{"compound": "an α-In2Se3-type monolayer of Ga2SeTe2 (Te-Ga-Se-Ga-Te from the bottom)", "system": "second-lowest form kept from a search in a 1×1 cell, on the polar form's lattice, space group Cm", "method": "r2SCAN+rVV10", "remark": "not checked against measurements; the polar form has no barrier to reversal; only roughly relaxed, and may have returned to the polar or another known form", "magnitude of the electrostatic potential step across it [V]": 0.12, "vertical centre-to-centre distance between the highest and lowest atoms [Å]": 6.72}
{"compound": "α-In₂Se₃-type GaInTe₃ QL, atomic order Te-Ga-Te-In-Te (bottom first)", "system": "the polar form is the one with its fourfold metal below, lowest form kept from a search in a 1×1 cell, on the polar form's lattice, space group P3m1", "method": "r2SCAN+rVV10", "remark": "not checked against measurements; only roughly relaxed, and may have returned to the polar or another known form", "magnitude of the electrostatic potential step across it [V]": 0.98, "vertical centre-to-centre distance between the highest and lowest atoms [Å]": 7.06}